DFT results

* CuInAl4O8 (space group F-43m), neutral Cu-on-In antisite, 56-atom cell: DFT-PBEsol net spin moment of the cell 2 μB, largest spin moment on one atom 0.377 μB
* rutile MgF2 (space group P42/mnm), Ag substituting for Mg, 1 in 8: DFT (r2SCAN) net spin moment of the cell 1 μB, largest spin moment on one atom 0.640 μB
* NpN (space group Fm-3m), neutral Np vacancy, 32-atom cell: HSEsol (remark: doubtful) net spin moment of the cell 50.44 μB
* CuHg2GaSe4 (space group I-4, #82), Ni replacing Ga, 1 in 5: r2SCAN+rVV10 (remark: doubtful: the moment doesn't fit the electron count, so bands are partly filled on this k-mesh) net spin moment of the cell 2.699 μB, largest spin moment on one atom 1.278 μB
* chalcopyrite ZnSiP2 (space group I-42d, #122), Rh replacing Si, 12.5% Rh: LMBJ net spin moment of the cell 1 μB, largest spin moment on one atom 0.365 μB
* Mg2HgZnS4 (space group I-42m, #121), Sb replacing Zn, 1 in 5: HLE16 (remark: doubtful) net spin moment of the cell 0.993 μB
* UV2O6 (space group P-31m), neutral O vacancy, 27-atom cell: DFT-PBEsol net spin moment of the cell 14 μB, largest spin moment on one atom 1.292 μB
* FeWO4Cl (space group P4/nmm, #129), neutral W vacancy, 28-atom cell: optB88-vdW (remark: not the ground state) net spin moment of the cell 14 μB, largest spin moment on one atom 2.513 μB
* IrAlF6 (space group R-3, #148), Ru replacing Ir, 1 in 4: DFT (r2SCAN) net spin moment of the cell 1 μB, largest spin moment on one atom 0.732 μB
* NiTa2S6, neutral S vacancy (next to 1 Ni) in a sheet, 27-atom cell: DFT-PBEsol (remark: doubtful) net spin moment of the cell 0.384 μB
* chalcopyrite CuGaS2 (space group I-42d), Zr substituting for Cu, 1 in 8: SCAN (remark: doubtful: the moment doesn't fit the electron count, so bands are partly filled on this k-mesh) net spin moment of the cell 1.667 μB, largest spin moment on one atom 0.881 μB
* MgSiO3 post-perovskite, Pd replacing Mg, 1 in 12: TASK net spin moment of the cell 1.996 μB, largest spin moment on one atom 1.341 μB
* NaLaSe2 (space group R-3m), neutral Se vacancy, 52-atom cell: r2SCAN+rVV10 (remark: doubtful: the moment doesn't fit the electron count, so bands are partly filled on this k-mesh) net spin moment of the cell 1.029 μB, largest spin moment on one atom 0.065 μB
* Sc2PbZrO6 (space group R3, #146), Fe replacing Sc (site 2 of 2), 1 in 8: DFT (r2SCAN) net spin moment of the cell 5 μB, largest spin moment on one atom 4.040 μB
* Sr2CuSi2O7 (space group P-42_1m, #113), In replacing Cu, 1 in 4: Hartree-Fock net spin moment of the cell 2 μB, largest spin moment on one atom 0.947 μB
* Ba4Hf3TiO12 (space group Amm2), neutral O vacancy (site 1 of 5), 40-atom cell: DFT-PBEsol (remark: doubtful) net spin moment of the cell 0.500 μB, largest spin moment on one atom 0.093 μB